Computed values

Calculations on Ba at the Hf position adjacent to an interstitial Cu atom (Ba(Hf)–Cuᵢ) in monoclinic hafnium(IV) oxide (in its lowest form at each charge) with r²SCAN (remark: not checked against measurements) yield a V_rel (q = 0) of 26.9 Å3.
Calculations on the reaction Ta-N-H* + Si2Cl6 → Ta-N-Si(SiCl3)Cl2* + HCl (next cycle's ligand exchange; following N-H* + TaCl5 → N-TaCl4* + HCl and then N-TaCl4* + NH3 → N-TaCl3(NH2)* + HCl and then N-TaCl3(NH2)* + NH3 → N-TaCl2(NH2)2* + HCl and then N-TaCl2(NH2)2* + NH3 → N-TaCl(NH2)3* + HCl and then N-TaCl(NH2)3* + NH3 → N-Ta(NH2)4* + HCl; the grafted Ta is bonded to one NH of the surface; SiCl3 = trichlorosilyl) on β-phase Si₃N₄(0001) at coverages of 6.0 NH₂ nm⁻² and 6.0 NH nm⁻² (1.50 nm² cell) with transition-state theory on r2SCAN+rVV10 (remark: this method missed its lab check on barriers; a higher saddle may lie on the way) yield a decadic logarithm of the rate of passage over the barrier (s⁻¹ per empty site) starting from gas at 1 Torr and 300 °C of 2.4, a decadic logarithm of the rate of passage over the barrier (s⁻¹ per empty site) starting from gas at 1 Torr and 400 °C of 2.0, a lg(k/s⁻¹) for passage over the barrier from the adsorbed state at 100 °C of -1.7, a lg(k/s⁻¹) for passage over the barrier from the adsorbed state at 200 °C of 1.4, a lg(k/s⁻¹) for passage over the barrier from the adsorbed state at 300 °C of 3.4 and a lg(k/s⁻¹) for passage over the barrier from the adsorbed state at 400 °C of 4.9.